We ran r2SCAN+rVV10 on PuBi2Cs3Te6 in C2/m and found that its Bi-site Vzz is -3.62 ×10²¹ V/m², its ηQ(Bi) is 0.37, its size of the Bi NMR quadrupolar coupling CQ is 37.0 MHz and its highest ν_NQR(Bi) is 6.09 MHz.
When ZnAu2Ca5 in I4/mcm is calculated with r2SCAN, the reflectivity for light of wavelength 450 nm is 73 %, the reflectivity for light of wavelength 550 nm is 75 %, the reflectivity for light of wavelength 633 nm is 71 % and the reflectivity for light of wavelength 650 nm is 72 %.
We ran r2SCAN on Fe2ScSiC in Cmcm and found that its net magnetization is 0.0 Bohr magnetons per atom.
We ran r2SCAN on Sc2RuIn in P4/mmm and found that its ⟨q_Bader⟩(Sc) is 1.47 e, its ⟨q_Bader⟩(Ru) is -1.92 e and its ⟨q_Bader⟩(In) is -1.01 e.
We ran HSE06 on C8H12NNaO10 in P-1 and found that its calculated band gap Eg is 3.8 eV.
We ran r2SCAN+rVV10 on NpHBr2 in P63/mmc and found that its H-site Vzz is -0.46 ×10²¹ V/m², its ηQ(H) is 0.02, its size of the H NMR quadrupolar coupling CQ is 0.031 MHz, its highest ν_NQR(H) is 0.024 MHz, its Br-site Vzz is 3.87 ×10²¹ V/m² and its ηQ(Br) is 0.21.
We ran r2SCAN on Al8Ca3Ba in P3m1 and found that its smallest aluminum–aluminum separation d_min is 2.79 angstrom, its shortest Ca–Al bond length is 3.31 angstrom and its shortest Ba–Al bond length is 3.37 angstrom.
We ran r2SCAN+rVV10 on SrAgVTe3 in P21/m and found that its ⟨q_Bader⟩(Ag) is 0.03 e, its ⟨q_Bader⟩(Sr) is 1.47 e, its ⟨q_Bader⟩(V) is 1.17 e and its ⟨q_Bader⟩(Te) is -0.89 e.
We ran r2SCAN on Np3SrBa2N8 in R3m and found that its me* in the ab plane is 3.1 m₀ and its effective mass of electrons along the crystallographic c axis is 34 m₀.
We ran r2SCAN+rVV10 on C12H10CoKN10 in C2/c and found that its electron effective mass is 24.00 m₀.
We ran r2SCAN on Ga4Mn2Zr in I4/mmm and found that its C11 is 198 GPa, its C12 is 89.5 GPa, its C13 is 28.4 GPa, its C33 is 196 GPa, its C44 is 53.3 GPa and its C66 is 89.7 GPa.
When C4H6F4O2 in P21/c is calculated with r2SCAN+rVV10 shifted to the HSE06 gap, the photon energy hν at the 1 per micron onset of direct absorption is 8.07 eV, the calculated absorption onset energy minus bandgap is 0.15 eV, the photon energy hν at the 10 per micron onset of direct absorption is 9.85 eV, the 589 nm absorption coefficient due to k-conserving transitions is 0.00 per μm and the ideal solar cell efficiency for a 0.5 μm thick absorber with direct absorption only is 0.0 %.
We ran r2SCAN on Sc3Rh3Ga8 in Immm and found that its PDOS(EF) of scandium 3d orbitals per eV per atom of Sc is 0.72, its PDOS(EF) of rhodium 4d orbitals per eV per atom of Rh is 0.54, its PDOS(EF) of gallium 4s orbitals per eV per atom of Ga is 0.029 and its PDOS(EF) of gallium 4p orbitals per eV per atom of Ga is 0.31.
We ran r2SCAN on ZnBaOSe in P3m1 and found that its ⟨q_Bader⟩(Ba) is 1.52 e, its ⟨q_Bader⟩(Zn) is 0.92 e, its ⟨q_Bader⟩(O) is -1.38 e and its ⟨q_Bader⟩(Se) is -1.06 e.
When Ag8Au4Ge in Pm is calculated with r2SCAN, the ⟨q_Bader⟩(Ag) is 0.13 e, the ⟨q_Bader⟩(Au) is -0.30 e and the ⟨q_Bader⟩(Ge) is 0.19 e.
We ran r2SCAN on TcNa4N3 in Cc and found that its VB1–VB2 splitting is 0.46 eV.